Computed values

Q: What does RPBE ΔSCF on r²SCAN+rVV10 geometries give for a Ti atom (in C6H18N3Ti; bonded to 3 N, and to 2 O of the surface) of the adsorbed product of the step Ti(NMe2)4 → Ti(NMe2)3* + NMe2* on W(110) surface with a 1/2 ML (2×1) oxygen overlayer in threefold sites (coverage 0.88 per nm²) (remark: its lab check passed, but had no case like this; its calibration, in a metal, may not carry over; the product may have lower forms; less sure for a transition metal in a compound)?
A: The E$_{B}$(Ti 2p3/2) (E$_{F}$ = 0, calibrated to one experimental line) is 455.22 eV.

Task: estimate the HSE06 ΔSCF on r²SCAN+rVV10 geometries result for a surface Ti atom (bonded to 5 O, and to Cl of the adsorbate; 0.8 Å below the adsorbate-free surface's top heavy atom) beside reacted SiH2Cl2 (split into ClH2Si (on O and Ti) and Cl (on Ti)) on bare (101) surface of anatase TiO$_{2}$ (coverage 0.86 per nm²) (remark: its lab check passed, but had no case like this; its calibration, in a metal, may not carry over; other products may be lower; less sure for a transition metal in a compound).
Answer: Ti 2p3/2 binding energy (referenced to the vacuum level of the adsorbate-free surface, calibrated to one measured line) 463.54 eV

Q: What does r²SCAN ΔSCF on r²SCAN+rVV10 geometries give for a surface Ti atom (bonded to 5 N, and to N of the adsorbate; 0.2 Å above the adsorbate-free surface's top heavy atom) beside the adsorbed product of the step SiMe3(NHSiMe3) → SiMe3* + NHSiMe3* on bare TiN(100) (coverage 0.86 per nm²) (remark: its lab check passed, but had no case like this; the program warned about the relaxation's electronic state; its calibration, in a metal, may not carry over; the product may have lower forms)?
A: The E$_{B}$(Ti 2p3/2) (E$_{F}$ = 0, calibrated to one experimental line) is 455.32 eV.

Task: estimate the PBEsol ΔSCF on r²SCAN+rVV10 geometries result for a surface Ti atom (bonded to 7 Si, and to F and C of the adsorbate; level with the adsorbate-free surface's top heavy atom; one of 2 alike) beside intact adsorbed CF2 on pristine (001) facet of C54-type TiSi$_{2}$ (coverage 0.64 per nm²) (remark: its lab check passed, but had no case like this; the thin slab distorts; the surface is metastable, as it has a lower form; its calibration, in a metal, may not carry over; at best metastable, as a reacted form is lower).
Answer: E$_{B}$(Ti 2p3/2) (E$_{F}$ = 0, calibrated to one experimental line) 453.85 eV